Simulation summary

According to revTPSS, the (010) surface of Sc2GaN3 (Immm) (8.9 Å film) has a valence band maximum below the vacuum level of 3.94 eV.

According to LDA, the (010) surface of InSc2N3 (Immm) (9.1 Å film) has a valence band maximum below the vacuum level of 4.44 eV.

At the PBE0 level, the tetragonal Sr2TiSnO6 (100) surface (I4/m, tetragonal) (8.5-Å-thick slab) shows a valence band maximum below the vacuum level of 7.53 eV.

According to PBE+D3(BJ), the rocksalt rubidium chloride (001) surface (13.1-Å-thick slab) has a valence band maximum below the vacuum level of 6.03 eV.

According to PBE0@PBE, the (11-20) surface plane of rhombohedral NaBiF4 (sodium bismuth tetrafluoride) (R-3m, rhombohedral) (4.1-Å-thick slab) has a valence band maximum below the vacuum level of 8.48 eV.

At the PBEsol level, the trigonal InGa2Sb2As (11-20) surface (P3m1, trigonal) (4.3-Å-thick slab) shows a valence band maximum below the vacuum level of 4.97 eV.

At the HSE03 level, an isolated sheet of GaS (gallium monosulfide) (+1.2% in-plane biaxial strain) shows a valence band maximum below the vacuum level of 6.61 eV.

At the PBEsol+D3 level, an isolated sheet of monoclinic GeSiP2 (Cm, monoclinic) (3L) (remark: doubtful) shows a valence band maximum below the vacuum level of 4.85 eV.